Compound & System & Functional & Remark & Result \\
\hline
am-HfO$_2$ with a surface OH concentration of 6.7 per nm² & O atom (in C2F3O2; bonded to C, and to Hf of the surface; one of 2 alike) of reacted CF3COOH (split into C2F3O2 (on Hf) and H (on O)), 0.84 nm⁻² coverage & r²SCAN on r²SCAN+rVV10 geometries & one small patch, and a learned potential made the glass; other products may be lower & Bader charge of O (ground state) -1.23 e; Bader charge of O (with the core hole, counting its charge) -0.70 e; adsorbate's gain of Bader electrons with the core hole (which overstates the charge transfer) 0.15 \\
α-cristobalite-type SiO$_2$(101) with 4.9 CH$_3$/nm² attached to surface silicon atoms & O atom (in O2; bonded to O, and to C of the surface) of reacted O2 (turned into CH3O2 (with CH3 from the slab, on Si)), 0.61 nm⁻² coverage & r²SCAN on r²SCAN+rVV10 geometries & other products may be lower; less sure, as electrons probably drifted into a level that the hole pulls down & Bader charge of O (with the core hole, counting its charge) -0.33 e; adsorbate's gain of Bader electrons with the core hole (which overstates the charge transfer) 0.43 \\
am-Ta$_2$O$_5$ with a surface OH concentration of 4.7 per nm² & surface O atom (bonded to 2 Ta, and to Ti of the adsorbate; 1.7 Å below the adsorbate-free surface's top heavy atom) beside the adsorbed product of the step O-H* + Ti(NMe2)4 → O-Ti(NMe2)3* + HNMe2, 0.79 nm⁻² coverage & r²SCAN on r²SCAN+rVV10 geometries & one small patch, and a learned potential made the glass; the surface is metastable, as it has a lower form; the product may have lower forms & Bader charge of O (ground state) -1.26 e; Bader charge of O (with the core hole, counting its charge) -0.78 e \\
romarchite (SnO) & missing oxygen atom, charge 0, atom: O with 4 Sn at 2.22 to 2.24 Å, 2.7 Å from the defect & r2SCAN & the vacancy's electrons may be shared out unevenly & Bader charge of O (ground state) -1.32 e; change in the Bader charge of O (from the perfect crystal) 0.00 e \\